Calculated properties

strontium magnesium platinum silicide (SrMg<sub>2</sub>PtSi) (space group I4mm, No. 107), (100) surface, 8.8 Å slab
functional: DFT-PBEsol
vacuum work function: 3.48 eV

Sr-Pt-Ga compound SrPtGa<sub>3</sub> (space group I4mm, No. 107), (100) surface, 6.5 Å slab
functional: DFT-PBEsol
vacuum work function: 3.82 eV

Fe7Ni2, (0001) film, about 7 Å thick ({111} on the underlying cubic axes), with Ru for the outermost Fe
functional: DFT-HSE06
remark: doubtful
vacuum work function: 4.04 eV

V-Cr compound VCr (space group Imma, No. 74), (010) surface, 8.1 Å slab
functional: rMGGAC
vacuum work function: 4.81 eV

Ba-Mg-Sc-Bi compound Ba<sub>2</sub>Mg<sub>2</sub>ScBi<sub>4</sub> (space group C2/m, No. 12), (001) surface, 21.6 Å slab
functional: mBEEF
vacuum work function: 2.77 eV

Cr-Co compound CrCo<sub>3</sub> (space group Pm-3m, No. 221), (111) surface, 4.0 Å slab
functional: DFT-r2SCAN
remark: doubtful: the cells may be in different spin or electronic states, so their differences needn't come from the stated change
vacuum work function: 4.92 eV

As2 La4 S1 Te1 (110) surface (space group Imma, No. 74), 9.2 Å slab
functional: HISS
remark: doubtful
vacuum work function: 2.71 eV

Ti-Ta-Ir compound Ti<sub>2</sub>TaIr, (110) slab, about 9 Å thick, with rhodium in place of the outermost iridium
functional: DFT-r2SCAN
vacuum work function: 4.35 eV